| Formula | Symmetry | Case | Functional | Remark | Result | experiment |
|---|---|---|---|---|---|---|
| rhombohedral InScZnO4 | R3m | - | DFT (PBEsol) | - | electron effective mass 0.26 mₑ | - |
| SnGeO4 | Cmmm | -1.2% uniaxial strain along [010] | rigid-ion Morse (force field) | - | energy relative to the unstrained structure 2.300 meV atom⁻¹; uniaxial tensile stress (negative in compression) -5.856 GPa | - |
| ilmenite-type MnNiO3 | R-3 | - | HSE06 hybrid DFT | not the ground state | largest single-site spin moment (m_max) 3.129 Bohr magnetons | ordered moment = 2.2 μB (for Mn, neutron diffraction) |
| cubic BaMn3Co4O12 | Im-3 | - | r2SCAN meta-GGA | - | largest single-site spin moment (m_max) 3.810 Bohr magnetons | - |